Simulation summary

non-crystalline Se51Si49 / r²SCAN+rVV10 (remark: a learned potential made the glass; its conductivities tend to be high) / κ_min (Cahill-Pohl, 300 K) 0.42 W/(m K) / high-temperature k_min from the Cahill model 0.44 W/(m K) / longitudinal wave velocity 3.32 km/s / transverse sound speed c_T 1.94 km/s